Calculated properties

At the optB86b-vdW level, Hf2ZrTa3Mn6 in Cmmm (remark: doubtful: it includes the strain energy of another functional's geometry) shows a mixing enthalpy with respect to P4/mmm HfTaMn$_{2}$ and P4/mmm ZrTaMn$_{2}$ of 0.399 meV per atom.